[r2SCAN] ScMnNiGe2 (I-4m2): heat of formation = -0.52 eV atom⁻¹
[r2SCAN+rVV10] Rb2Pt3Te4 (Fmmm): average Bader volume per Rb atom = 28.9 Å^3, average Bader volume per Pt atom = 25.8 Å^3, average Bader volume per Te atom = 35.9 Å^3
[r2SCAN+rVV10] Cs2PtTe2 (Immm): heat of formation = -0.98 eV atom⁻¹
[r2SCAN] rhombohedral magnesium aluminum chromium sulfide Mg2AlCr3S8 (R-3m, No. 166): modulus of elasticity in shear = 37.4 GPa, E-modulus = 98.2 GPa, Poisson's ratio ν = 0.31, density ρ = 3.07 g cm⁻³, B = 87.9 GPa, universal anisotropy factor AU = 0.82